ωB97M-V//ωB97X-D3(BJ) predicts that gaseous Mg(EtCp)(NH2) (name: amido(ethylcyclopentadienyl)magnesium) (remark: the ion is at best metastable) has a Mg 3s contribution to the orbital occupied by the extra electron at the optimized anion geometry of 52 %, a proportion of the added electron's orbital lying outside the occupied shells of the free atoms at the optimized anion geometry of 38 % and a r_rms of the extra electron's orbital in the relaxed anion of 3.2 angstrom.